Calculated properties

* gaseous tris(tert-butyl)aluminium (Al(tBu)3), C atom (bonded to 3 H and C; one of 9 alike), gas phase, single molecule: PBEsol ΔSCF on r2SCAN+rVV10 geometries (remark: its lab check passed, but lacked some of these elements) core-level C 1s binding energy (from the vacuum level, calibrated to one measured line) 290.07 eV, core-level C 1s binding-energy shift (relative to C bonded to 4 H in gaseous CH4) -0.77 eV
* amorphous SiO2 with 4.1 Si-CH3 per nm², C atom (in a molecule with no bond to the surface; bonded to 3 H and O) of intact adsorbed Hf(MeCp)2Me(OMe), coverage 0.69 per nm²: PBEsol ΔSCF on r2SCAN+rVV10 geometries (remark: its lab check passed, but had no case like this; one small patch, and a learned potential made the glass) core-level C 1s binding energy (from the vacuum level of the adsorbate-free surface, calibrated to one measured line) 290.85 eV
* NiSi(010) (clean surface, Pnma indexing, b = shortest axis), C atom (bonded to H and C, and to Si of the surface; one of 2 alike) of intact adsorbed C2H2, surface concentration Γ = 0.89 nm⁻²: RPBE ΔSCF on r2SCAN+rVV10 geometries (remark: its lab check passed, but had no case like this; the thin slab distorts; the surface is metastable, as it has a lower form) core-level C 1s binding energy (from the Fermi level, calibrated to one measured line) 283.21 eV
* a-HfO2 (6.7 OH/nm²), C atom (bonded to 3 H and C; one of 3 alike) of intact adsorbed NEt3, surface concentration Γ = 0.84 nm⁻²: r2SCAN ΔSCF on r2SCAN+rVV10 geometries (remark: its lab check passed, but had no case like this; one small patch, and a learned potential made the glass) core-level C 1s binding energy (from the vacuum level of the adsorbate-free surface, calibrated to one measured line) 289.62 eV
* β-Si3N4(0001) with 6.0 NH2 and 6.0 NH per nm², C atom (in C2H4O; bonded to H, O and C, and to N of the surface) of reacted MeCHO (turned into C2H6NO (with NH2 from the slab, on Si)), coverage 0.67 per nm²: HSE06 ΔSCF on r2SCAN+rVV10 geometries (remark: its lab check passed, but had no case like this; other products may be lower) core-level C 1s binding energy (from the vacuum level of the adsorbate-free surface, calibrated to one measured line) 291.18 eV
* bare AlN(10-10) surface, C atom (bonded to H and 2 C; C-C 1.39 Å) of intact adsorbed pyridine, surface concentration Γ = 1.08 nm⁻²: r2SCAN ΔSCF on r2SCAN+rVV10 geometries (remark: its lab check passed, but had no case like this; less sure, as electrons probably drifted into a level that the hole pulls down) core-level C 1s binding energy (from the vacuum level of the adsorbate-free surface, calibrated to one measured line) 291.16 eV
* adsorbate-free Ru (0001) facet, C atom (in C4CrO4; bonded to O and Cr, and to 2 Ru of the surface) of reacted Cr(CO)6 (split into C4CrO4 (on Ru) and 2 × CO (on Ru)), surface concentration Γ = 0.99 nm⁻²: RPBE ΔSCF on r2SCAN+rVV10 geometries (remark: its lab check passed, but had no case like this; other products may be lower) core-level C 1s binding energy (from the Fermi level, calibrated to one measured line) 284.83 eV
* adsorbate-free Ir (111) facet, C atom (bonded to 2 F, and to 2 Ir of the surface) of intact adsorbed CF2, surface concentration Γ = 0.98 nm⁻²: RPBE ΔSCF on r2SCAN+rVV10 geometries (remark: its lab check passed, but had no case like this) core-level C 1s binding energy (from the Fermi level, calibrated to one measured line) 287.10 eV
* non-crystalline Al2O3 carrying 7.2 fluorine atoms per nm² of surface, C atom (bonded to H, N and C; one of 2 alike) of intact adsorbed pyridine, surface concentration Γ = 0.90 nm⁻²: HSE06 ΔSCF on r2SCAN+rVV10 geometries (remark: its lab check passed, but had no case like this; one small patch, and a learned potential made the glass; the surface is metastable, as it has a lower form) core-level C 1s binding energy (from the vacuum level of the adsorbate-free surface, calibrated to one measured line) 292.79 eV
* adsorbate-free Ta (110) facet, C atom (in C2H3O; bonded to 3 H and C) of reacted acetic acid (split into C2H3O (on Ta) and OH (on Ta)), surface concentration Γ = 0.81 nm⁻²: RPBE ΔSCF on r2SCAN+rVV10 geometries (remark: other products may be lower) core-level C 1s binding energy (from the Fermi level, calibrated to one measured line) 284.80 eV
* adsorbate-free W (110) facet, C atom (in C6H5CoO; bonded to O and Co, and to 3 W of the surface) of reacted CoCp(CO)2 (split into C6H5CoO (on W) and CO (on W)), surface concentration Γ = 0.88 nm⁻²: r2SCAN ΔSCF on r2SCAN+rVV10 geometries (remark: its lab check passed, but had no case like this; other products may be lower) core-level C 1s binding energy (from the Fermi level, calibrated to one measured line) 284.28 eV
* bare Mo(110), C atom (bonded to 2 C and F, and to 2 Mo of the surface) of intact adsorbed hexafluorobutadiene, coverage 0.89 per nm²: r2SCAN ΔSCF on r2SCAN+rVV10 geometries (remark: its lab check passed, but had no case like this; at best metastable, as a reacted form is lower) core-level C 1s binding energy (from the Fermi level, calibrated to one measured line) 285.88 eV
* gaseous tetraethylgermane (GeEt4), C atom (bonded to 2 H, C and Ge; one of 4 alike), gas phase, single molecule: HSE06 ΔSCF on r2SCAN+rVV10 geometries core-level C 1s binding energy (from the vacuum level, calibrated to one measured line) 289.66 eV, core-level C 1s binding-energy shift (relative to C bonded to 4 H in gaseous CH4) -1.18 eV
* bare RuAl(110) surface, C atom (bonded to H, 2 C and Hf) of intact adsorbed HfCp(NMe2)3, surface concentration Γ = 1.00 nm⁻²: PBEsol ΔSCF on r2SCAN+rVV10 geometries (remark: its lab check passed, but had no case like this; partly dissociated, with a bond stretched by over 18%; at best metastable, as a reacted form is lower) core-level C 1s binding energy (from the Fermi level, calibrated to one measured line) 283.69 eV
* gaseous acetonitrile (MeCN), C atom (bonded to N and C), gas phase, single molecule: PBEsol ΔSCF on r2SCAN+rVV10 geometries core-level C 1s binding energy (from the vacuum level, calibrated to one measured line) 292.80 eV, core-level C 1s binding-energy shift (relative to C bonded to 4 H in gaseous CH4) 1.96 eV
* SiO2/4H-SiC(11-20) structure after nitridation, mean line of the regular C atoms inside the 4H-SiC in a stack: r2SCAN ΔSCF on HSE06 geometries (remark: one small model of the interface) core-level C 1s binding energy (from the valence band maximum of 4H-SiC, calibrated to one measured line) 281.80 eV